First-principles data

formula; system; theory; remark; strain energy relative to the stress-free cell [meV per formula unit]; mean in-plane stress (positive if tensile) [GPa]; strain imposed on the film's plane through the basal lattice constant (positive if tensile) [%]; strain imposed on the film's plane through lattice constant c (positive if tensile) [%]
rutile TiO2 with 1 Mg_Ti and 1 V_O per 8-f.u. cell; lowest arrangement found, (110) film clamped to the lattice of MoO2, space group P1; DFT (LDA); "not checked against measurements; for one orientation of the dopants"; 191.3; -5.5; 5.46; -6.57